DFT results

HISS gives O at an interstitial site near the interface between (001)-oriented bixbyite In2O3 and an amorphous Al2O3 overlayer (0.0 Å into the amorphous Al2O3 from interface 2, bonded to 1 Al + 1 In + 1 O at charge +2, bonded to 4 In at charge -2) (remark: one site in one model; the defect moves or rebonds away from this site; its depth differs with its charge; the same calculation in HSE06 missed its lab check) a charge-transition level (0/-2) above the valence band edge of bixbyite In2O3 of 3.14 eV.